First-principles data

* InRuBa₂O₆ (space group No. 225): HSE06 hybrid DFT (remark: not the ground state; without LO-TO splitting) highest phonon wavenumber at q = 0 (without LO–TO splitting) 785 cm⁻¹
* ordered Hg₀.₅Cd₀.₅Se (space group No. 8): r2SCAN meta-GGA (remark: without LO-TO splitting) highest phonon wavenumber at q = 0 (without LO–TO splitting) 183 cm⁻¹